First-principles data

formula & case & method & remark & energy to split into adsorbed clusters of 3 and 2 atoms [eV] \\
\hline
a 5-atom Ir cluster on α-cristobalite SiO2(101) with 4.9 F per nm² & lowest form found, unreacted with the surface & rev-vdW-DF2 & the same calculation in r2SCAN+rVV10 missed its lab check; rests on an intact structure that is metastable against reacting with the surface & 5.12 \\
molybdenum cluster (n = 5) on a monolayer MoTe2 support & lowest-energy structure found, unreacted with the surface & PBEsol & the same calculation in r2SCAN+rVV10 missed its lab check; rests on an intact structure that is metastable against reacting with the surface & 4.42 \\